Computed values

Formula & Space group & System & Functional & Remark & Result & observed \\
\hline
rubidium potassium aluminum hydride (RbKAl$_2$H$_8$) & Cmmm & - & DFT-PBEsol & - & lowest optical phonon frequency at Γ (imaginary shown as negative) -104.1 cm-1; average ε$_∞$ 3.985; polarization-averaged long-wavelength refractive index 1.996 & - \\
ordered W$_{0.4}$Mo$_{0.6}$N & P$\bar{6}$m2 & +2.4% uniaxial strain parallel to [0001] & DFT-PBE & - & volume per atom 10.4 Å³ per atom & - \\
zinc oxide (ZnO) & F$\bar{4}$3m & - & DFT (LDA) & - & calculated band gap 0.70 eV & band gap = 3.27 eV (zinc blende) \\
sodium tantalum niobium oxide (Na$_2$TaNbO$_6$) & R$\bar{3}$ & -3% strain along the [0001] axis, no transverse cell relaxation & r2SCAN+rVV10 & doubtful & directionally averaged hole effective mass (harmonic mean) 3.746 m_0 & - \\
ordered Nb$_{0.4}$Ta$_{0.6}$C & C2/m & - & PET-MAD-S 1.6 (machine-learned potential) & - & formation energy from the elements -0.72 eV/atom & - \\
lead calcium titanium oxide (PbCaTi$_2$O$_6$) & P4/mmm & at p = 1.5 GPa & DFT-PBE & - & calculated band gap 1.90 eV & - \\
rubidium tin oxide (Rb$_2$Sn$_2$O$_5$) & P4/mmm & -2.4% uniaxial strain parallel to [100] & SevenNet-0 (machine-learned potential) & - & volume per atom 16.9 Å³ per atom & - \\
Ga4TeSeS2 & - & sheet, +4% biaxial strain in its plane & r2SCAN+D3(BJ) & doubtful & electron affinity χ 4.54 eV & - \\